First-principles data

| crystal | space group | system | theory | remark | result |
|---|---|---|---|---|---|
| Zr7Ba2O16 | R-3, No. 148 | Ba self-interstitial | r²SCAN with HSE06 band edges | further charges may be stable | no. of unpaired electrons for defect charge +2 0.00; no. of unpaired electrons for defect charge +1 1 |
| Al3CuAs2Se2 | P-4m2, No. 115 | substitutional O impurity at the As site | r²SCAN with HSE06 band edges | - | no. of unpaired electrons for defect charge +1 0.00; no. of unpaired electrons for defect charge 0 1; no. of unpaired electrons for defect charge -1 0.00 |
| Ga2SiSe | I-42d, No. 122 | Si-on-Ga antisite defect | r²SCAN with HSE06 band edges | - | no. of unpaired electrons for defect charge +1 0.00; no. of unpaired electrons for defect charge 0 1; no. of unpaired electrons for defect charge -1 0.00 |
| WLu2O6 | P212121, No. 19 | Lu self-interstitial | r²SCAN with HSE06 band edges | further charges may be stable | no. of unpaired electrons for defect charge +3 0.00; no. of unpaired electrons for defect charge +2 1; no. of unpaired electrons for defect charge +1 2 |
| AlHg2CuS4 | I-4, No. 82 | missing Al atom | r²SCAN with HSE06 band edges | - | no. of unpaired electrons for defect charge +1 0.00; no. of unpaired electrons for defect charge 0 1; no. of unpaired electrons for defect charge -1 0.00; no. of unpaired electrons for defect charge -2 1; no. of unpaired electrons for defect charge -3 0.00 |
| HgAg2GeTe2S2 | C2, No. 5 | substitutional N impurity at the S site | r²SCAN+rVV10 with HSE06 band edges | - | no. of unpaired electrons for defect charge 0 1; no. of unpaired electrons for defect charge -1 0.00 |
| zinc thiogallate (ZnGa2S4) | P-42m, No. 111 | missing S atom | r²SCAN with HSE06 band edges | - | no. of unpaired electrons for defect charge +2 0.00; no. of unpaired electrons for defect charge 0 0.00; no. of unpaired electrons for defect charge -1 1; no. of unpaired electrons for defect charge -2 0.00 |
| BaZn2As2O8 | P21/c, No. 14 | Zn-on-Ba antisite defect | r²SCAN with HSE06 band edges | - | no. of unpaired electrons for defect charge +1 1; no. of unpaired electrons for defect charge 0 0.00; no. of unpaired electrons for defect charge -1 1 |